When amorphous Bi58Nb35Ti7 oxide is calculated with r2SCAN with HSE06's shift (remark: a learned potential made the glass), the calculated band gap energy by the Tauc method is 3.77 eV and the RI at 633 nm is 2.302.
When Ta2O5-Ga2O3-PbO glass (37.4 mol% PbO and 20.3 mol% Ga2O3, balance Ta2O5) is calculated with r2SCAN with HSE06's shift (remark: a learned potential made the glass), the calculated band gap energy by the Tauc method is 4.37 eV and the RI at 633 nm is 2.057.
We ran r2SCAN with HSE06's shift on Al2O3-Ta2O5 glass (49 mol% Ta2O5, balance Al2O3) (remark: a learned potential made the glass) and found that its calculated band gap energy by the Tauc method is 4.90 eV and its RI at 633 nm is 1.899.
When amorphous Ge41As26Se20Te13 is calculated with r2SCAN with HSE06's shift (remark: a learned potential made the glass; this method failed a lab check: Tauc gap, between like materials), the calculated band gap energy by the Tauc method is 0.701 eV.
We ran r2SCAN with HSE06's shift on glassy TiO$_{2}$/La$_{2}$O$_{3}$-doped HfO$_{2}$ (12.3 mol% TiO$_{2}$ and 2.6 mol% La$_{2}$O$_{3}$) (remark: a learned potential made the glass) and found that its calculated band gap energy by the Tauc method is 4.45 eV and its RI at 633 nm is 2.110.
When Si0.85Al0.15OxNy glass (N/(N+O) = 0.52) is calculated with r2SCAN with HSE06's shift (remark: a learned potential made the glass), the calculated band gap energy by the Tauc method is 5.18 eV and the RI at 633 nm is 1.823.
When glassy ZrO$_{2}$-doped TiO$_{2}$ (15 mol% ZrO$_{2}$) is calculated with r2SCAN with HSE06's shift (remark: a learned potential made the glass), the calculated band gap energy by the Tauc method is 4.09 eV and the RI at 633 nm is 2.407.
We ran r2SCAN with HSE06's shift on Si0.63Al0.23Zr0.14OxNy glass (N/(N+O) = 0.32) (remark: a learned potential made the glass) and found that its calculated band gap energy by the Tauc method is 4.45 eV and its RI at 633 nm is 1.803.
When Ge15S35Te50 glass is calculated with r2SCAN with HSE06's shift (remark: a learned potential made the glass; this method failed a lab check: Tauc gap, between like materials), the calculated band gap energy by the Tauc method is 0.825 eV.
We ran r2SCAN with HSE06's shift on amorphous Si72Ca17Y11 oxide (remark: a learned potential made the glass) and found that its calculated band gap energy by the Tauc method is 6.75 eV and its RI at 633 nm is 1.583.
We ran r2SCAN with HSE06's shift on SiO2-SrO-Al2O3 glass (30.5 mol% SrO and 13 mol% Al2O3, balance SiO2) (remark: a learned potential made the glass) and found that its calculated band gap energy by the Tauc method is 6.10 eV and its RI at 633 nm is 1.596.
We ran r2SCAN with HSE06's shift on Al0.51B0.25Si0.24OxNy glass (N/(N+O) = 0.19) (remark: a learned potential made the glass) and found that its calculated band gap energy by the Tauc method is 5.65 eV and its RI at 633 nm is 1.661.
We ran r2SCAN with HSE06's shift on MgO/Ta2O5-doped HfO2 glass (12.9 mol% MgO and 7.5 mol% Ta2O5) (remark: a learned potential made the glass) and found that its calculated band gap energy by the Tauc method is 5.11 eV and its RI at 633 nm is 2.061.
When Al0.58Si0.42OxNy glass (N/(N+O) = 0.25) is calculated with r2SCAN with HSE06's shift (remark: a learned potential made the glass), the calculated band gap energy by the Tauc method is 5.48 eV and the RI at 633 nm is 1.719.
We ran r2SCAN with HSE06's shift on HfO2-Al2O3-TiO2-Y2O3 glass (27.6 mol% TiO2, 19.7 mol% Al2O3 and 11.8 mol% Y2O3, balance HfO2) (remark: a learned potential made the glass) and found that its calculated band gap energy by the Tauc method is 4.30 eV and its RI at 633 nm is 2.038.
When HfO2-ZrO2-Sc2O3 glass (42.6 mol% ZrO2 and 9.3 mol% Sc2O3, balance HfO2) is calculated with r2SCAN with HSE06's shift (remark: a learned potential made the glass), the calculated band gap energy by the Tauc method is 5.30 eV and the RI at 633 nm is 2.099.
We ran r2SCAN with HSE06's shift on amorphous Ti44Hf31La25 oxide (remark: a learned potential made the glass) and found that its calculated band gap energy by the Tauc method is 4.38 eV and its RI at 633 nm is 2.187.
We ran r2SCAN with HSE06's shift on Al0.54Hf0.46OxNy glass (N/(N+O) = 0.05) (remark: a learned potential made the glass) and found that its calculated band gap energy by the Tauc method is 5.08 eV and its RI at 633 nm is 1.914.
When HfO2-Al2O3-Ta2O5-ZrO2 glass (18.9 mol% ZrO2, 14.5 mol% Al2O3 and 11.3 mol% Ta2O5, balance HfO2) is calculated with r2SCAN with HSE06's shift (remark: a learned potential made the glass), the calculated band gap energy by the Tauc method is 5.03 eV and the RI at 633 nm is 2.042.
When SiO2-Al2O3-B2O3-MgO glass (22.4 mol% MgO, 18.4 mol% Al2O3 and 13.2 mol% B2O3, balance SiO2) is calculated with r2SCAN with HSE06's shift (remark: a learned potential made the glass), the calculated band gap energy by the Tauc method is 6.56 eV and the RI at 633 nm is 1.555.
When Si0.75Al0.19B0.06OxNy glass (N/(N+O) = 0.4) is calculated with r2SCAN with HSE06's shift (remark: a learned potential made the glass), the calculated band gap energy by the Tauc method is 5.32 eV and the RI at 633 nm is 1.736.
We ran r2SCAN with HSE06's shift on HfO2-Al2O3-SiO2 glass (20.1 mol% SiO2 and 18.3 mol% Al2O3, balance HfO2) (remark: a learned potential made the glass) and found that its calculated band gap energy by the Tauc method is 5.79 eV and its RI at 633 nm is 1.879.
We ran r2SCAN with HSE06's shift on ZrO2/P2O5-doped SiO2 glass (19.6 mol% ZrO2 and 3.1 mol% P2O5) (remark: a learned potential made the glass) and found that its calculated band gap energy by the Tauc method is 6.06 eV and its RI at 633 nm is 1.566.
We ran r2SCAN with HSE06's shift on amorphous Si75Al25 oxynitride with 47% N (remark: a learned potential made the glass) and found that its calculated band gap energy by the Tauc method is 5.10 eV and its RI at 633 nm is 1.784.